Computed values

Compound & Space group & System & Functional & Remark & Calculated minimum direct band gap [eV] \\
\hline
cubic CoVSi & #216 & under biaxial strain of +2.4% in the (001) plane & DD-RSH-CAM & - & 1.310 \\
rhombohedral Cd$_3$Mg$_2$S$_5$ & #160 & pressurized to 0.5 GPa & DD-r2SCANH & - & 3.443 \\
monoclinic magnesium orthotitanate & #12 & at the lattice parameters of Mg$_2$HfO$_4$ & HSE & - & 4.213 \\
tetragonal GaMnTi & #107 & at the lattice parameters of VMnGa & HSE & doubtful: the gap is so narrow that the bands may be crossed or inverted & 0.478 \\